DFT results

Q: What does r2SCAN+rVV10 give for rhombohedral BaTiO3(11-20) deposited on LaTaO4(100)?
A: The work of interfacial separation is 1.34 J/m^2, the minimum distance across the interface d_min is 2.36 Å and the interfacial dipole shift is 0.27 eV.

Q: What does r²SCAN give for V5Si3 on InGaP2(110)?
A: The γ_int is 1.29 J/m^2.